DFT results

RPBE run on triclinic Pd₁₃S₂ (palladium sulfide) [P1̄], (001)-oriented surface finished: surface energy γ = 0.70 J m⁻²
r²SCAN+U+rVV10 run on Zn2V4O9 [P-1] finished: V/N = 10.0 A^3/atom
r²SCAN+rVV10 run on orthorhombic intermetallic BaGaBi₂ [Cccm] finished: K0 = 38 GPa
DFT-r2SCAN run on AgZn2O(BO3) [P21/c] finished: V/N = 12.6 A^3/atom